{"formula": "ferroelectric NbLiO3", "case": "on the r2SCAN structure", "experiment": "electronic permittivity 4.5 (single crystal, at 1060 nm, square of refractive index at 1.06 um)", "xc": "r2SCAN with independent particles and HSE06's gap", "electronic part of the relative permittivity (ε_el)": 4.69}
{"formula": "cubic Laves phase Al2Yb", "xc": "MACE-MPA-0 (a learned potential that was trained on PBE), at its own relaxed structure and not DFT's", "mean atomic volume [Å³ per atom]": 20.7}